First-principles data

When an O atom (bonded to 1 Ga and 2 Zn; 3.84 Å from the defect) at interstitial H (charge +1; as a hydroxyl; nearest metals Zn at 2.4 Å, Ga at 2.4 Å, Ga at 2.5 Å, Zn at 2.6 Å and Ga at 2.7 Å) in amorphous Ga-Zn-O with Ga:Zn = 2:1 is calculated with r²SCAN (remark: not checked against measurements; a learned potential made the glass; without the cell's charged background, about 0.2 eV higher per unit of positive charge; with the core hole its sign may differ), the O 1s binding energy shift without final-state effects, relative to the O average in the defect-free film is -0.53 eV and the initial-state O 1s core-level binding energy shift relative to the same atom in the defect-free structure is -0.08 eV.
We ran LDA on antipolar orthorhombic Pbca HfO2 with an yttrium cation fraction of 6.25% and a compensating oxygen-vacancy concentration of 1.56% of O sites (coherent with the (111) plane of the polar phase at -2% biaxial strain, in its own most stable orientation, one SQS supercell (Hf30Y2O63)) (remark: not checked against measurements) and found that its minimum pseudocubic lattice parameter is 4.952 Å, its bpc (apc ≤ bpc ≤ cpc) is 4.990 Å and its largest pseudocubic lattice parameter is 5.139 Å.
When Si at the coincidence boundary between Cu (001) and TiN (001) (A = 0.83 nm² per solute, coincidence lattice of 13:9 surface meshes, azimuthal rotation 33.7°, TiN strained by 1.5% and 1.5%) is calculated with RPBE (remark: the same calculation in r2SCAN missed its lab check; an idealized interface, with no sites tried inside the TiN), the Rice-Wang change in work of separation per solute atom, solute on the Cu fracture surface (negative if embrittling) is 0.13 eV.
We ran r²SCAN on Hg on Ge's site in rutile GeO2 [P42/mnm] (net spin 0 μB at charge +2 and 1 μB at charge +1) (remark: one charge would lose its carrier to a band; this method missed its lab check) and found that its ε(+2/+1) − Ev is -0.50 eV and its Ec − ε(+2/+1) is 3.01 eV.
When gaseous MnO2 (name: manganese dioxide) is calculated with binary-encounter-Bethe (BEB) theory on G0W0 levels//ωB97X-D3(BJ) (remark: not checked against measurements), the total electron-impact ionization cross section at the peak is 6.69 Å² and the electron kinetic energy at the ionisation cross-section peak (E_peak) is 100 eV.
We ran HSE06 on the complex formed by C incorporated on the N sublattice and Zn incorporated on the Al sublattice in wurtzite aluminum nitride [#186] (ground-state structure at each charge state q) (remark: not checked against measurements) and found that its lowest principal elastic dipole moment at charge -1 and EF = Ev (positive sign: defect expands the lattice) is 0.4 eV, its P2 (principal elastic dipole components ordered P1 ≤ P2 ≤ P3, positive = expansive), q = -1, EF = E_VBM is 16.0 eV and its elastic dipole tensor, max. principal value (q = -1, EF at VBM, > 0 for expansion) is 16.0 eV.
When C at the Σ11 (113)[1-10] symmetric tilt grain boundary in fcc Au (one solute atom per 0.71 nm²) is calculated with r²SCAN (remark: only its sign was checked against measurements), the Rice-Wang change in work of separation per solute atom, solute at its most stable site on either fracture surface (negative if embrittling) is -0.68 eV and the change in ideal work of separation per area, solute in its most stable free-surface site on either side is -0.15 J/m².
When an O atom (bonded to 2 In, 1 Ga and 1 Zn; 3.95 Å from the defect) at an O vacancy holding one H (charge -1; as H on metal; the missing O was bonded to 2 In and 1 Ga; nearest metals In at 1.9 Å, In at 2.1 Å, Ga at 2.4 Å, Ga at 3.3 Å and Ga at 3.4 Å) in amorphous In-Ga-Zn oxide (In:Ga:Zn = 3:2:1) is calculated with r²SCAN (remark: such values missed their lab check; a learned potential made the glass; it may ionize in a larger cell; metals trap two of the electrons, and in HSE06 such forms are almost never as stable as charge +1), the nuclear quadrupole coupling constant C_Q of ¹⁷O is -2.87 MHz and the EFG asymmetry parameter η is 0.36.
When C on Si's site next to Sc on Si's site in 4H-SiC [P63mc] (in its lowest form at each charge) is calculated with r²SCAN (remark: not checked against measurements), the relaxation volume ΔV_rel of the 0 charge state is 4.3 Å3, the biaxial strain coefficient of the formation energy, (001) plane, tensile strain positive, charge state q = 0 is -212 meV/%, the dE_f/dε for uniaxial stress ∥ [100] (ε > 0 in tension, q = 0, min. over orientations) is -134 meV/% and the dE_f/dε for uniaxial stress ∥ [100] (ε > 0 in tension, q = 0, max. over orientations) is 14 meV/%.
We ran r²SCAN on an O atom (bonded to 4 In; 2.74 Å from the defect) at interstitial H (charge +1; as a hydroxyl; nearest metals In at 2.5 Å, In at 2.5 Å, In at 2.6 Å, In at 2.7 Å and In at 3.5 Å) in amorphous In-Zn oxide (In:Zn = 1:2) (remark: such values missed their lab check; a learned potential made the glass; includes a lasting rearrangement of the glass) and found that its nuclear quadrupole coupling constant C_Q of ¹⁷O is -1.83 MHz and its EFG asymmetry parameter η is 0.73.
We ran RPBE + harmonic transition-state theory on rescaled rev-vdW-DF2 geometries and vibrations on near-surface diffusion of H away from the bulk in Co/Si-terminated CoSi2(110) (9.9 hydrogen atoms per square nanometre adsorbed (8 per cell), the most weakly bound one diffusing from its most stable site between 2.15 and 4.3 Å deep to its most stable site up to 2.15 Å deep, the others staying on the surface, tunnelling not included) (remark: not checked against measurements) and found that its log₁₀ rate constant (s⁻¹) at 200 °C is 11.2, its log₁₀ rate constant (s⁻¹) at 300 °C is 11.5 and its log₁₀ rate constant (s⁻¹) at 400 °C is 11.8.
We ran HSE06 on (V_O + F) near the interface of amorphous Al2O3 with overlying orthorhombic Hf0.5Zr0.5O2(100) (depth in a-Al2O3 = 0.7 Å, relative to interface 1) (remark: one site in one model; not checked against measurements) and found that its binding energy (positive if bound) relative to interstitial F 4.5 Å into the amorphous Al2O3 (Fermi level at the CBM of orthorhombic Hf0.5Zr0.5O2) is 0.70 eV.